DFT results

[optPBE-vdW] 3R β-CuCNS (#160), +2% uniaxial strain along [11-20], other dimensions held: total energy per atom referenced to zero strain = 0.881 meV per atom, uniaxial stress (tension positive) = 0.966 GPa
[SevenNet-0 (machine-learned potential)] Al1 Mo1 Ni1 (#187): Voigt–Reuss–Hill shear modulus = 66.49 GPa, aggregate Young's modulus Y (VRH) = 180.7 GPa, elastic modulus C11 = 288.0 GPa, elastic modulus C12 = 163.7 GPa, elastic modulus C13 = 161.2 GPa, elastic modulus C33 = 394.9 GPa
[SevenNet-0 (machine-learned potential)] N4 Nb2 Ru1 Ti1 (#164): formation energy per atom = -0.7 eV/atom
[BEEF-vdW] ordered Rb₀.₈K₀.₂H (#166), -3% biaxial strain in the (0001) plane, other dimensions held: total energy per atom referenced to zero strain = 5.133 meV per atom, direction-averaged in-plane stress σ_ip (positive for tension) = -0.957 GPa
[rVV10] sulfuric acid (#15), at 6 GPa (remark: without LO-TO splitting): maximum zone-center phonon frequency (no LO-TO splitting) = 2910 cm-1
[LDA] hexagonal InFeO₃, at 3 GPa (remark: not the ground state): magnetic moment = 0.5 Bohr magnetons per atom
[MS-B86bl] Ag2 Ga1 Ge1 Sr1 (#44): calculated E_g = 0.0 eV
[r²SCAN] Mn3Ge (I4/mmm), +1% biaxial strain in the (100) plane (remark: not the ground state): lowest ω_opt(Γ) (< 0 if imaginary) = 183.4 cm-1
[r²SCAN] Al1 Ge1 Ru2 (#123), on the lattice of Ru2GeSn: mean NN distance = 2.679 angstrom, mean distance between the aluminum site and the 14 closest atoms = 2.895 angstrom
[HSE06] ordered KBr₀.₇₅Cl₀.₂₅ (#44): calculated E_g = 5.4 eV
[AM05] As2 B3 In1 Sb2 (#38): V/N = 20 Å³ per atom
[r²SCAN] Cu2 La1 Mg1 (#194): formation energy per atom = -0.1 eV/atom
[SevenNet-0 (machine-learned potential)] RhIn6 (P4/mmm) (remark: doubtful: it relaxed to a cell whose proportions differ from the given one's by over 8%): V/N = 25 Å³ per atom
[r²SCAN+D3(BJ)] O4 Rh1 Sc1 Zn1 (#74), +1.5% biaxial strain in the (100) plane (remark: doubtful): average electronic part of the relative permittivity = 5.416, directionally averaged long-wavelength refractive index = 2.327
[HISS] C1 Sc1 Se1 Y1 (#187): lowest ω_opt(Γ) (< 0 if imaginary) = 84.31 cm-1
[LDA] germanium carbide (#187), -1% biaxial strain in the (0001) plane: V/N = 12 Å³ per atom